Computed values

Al1 Ni5 S1 Se1 (space group Cmcm, #63)
functional: revTPSS
electronic DOS in a window of about ±0.4 eV centered on the Fermi energy: 0.531 states/eV per atom